Within DFT (r2SCAN), the lutetium gallium oxide LuGaO₃ (No. 194) is found to have a formation energy from the elements of -3.0 eV atom⁻¹. Lu(OH)2Cl (P21/m) was studied in r2SCAN+rVV10, where its formation energy from the elements equals -2.3 eV atom⁻¹. Within DFT (r2SCAN), Na₃BO₃ (sodium orthoborate) (No. 14) is found to have a formation energy from the elements of -2.1 eV atom⁻¹. When CrN (Fm-3m) is measured, the formation enthalpy is -117.15 kJ/mol (single crystal, 298.15 K, equilibrium nitrogen pressures). CrN (chromium nitride) (No. 194) was studied in DFT (r2SCAN), where its formation energy from the elements equals -0.6 eV atom⁻¹.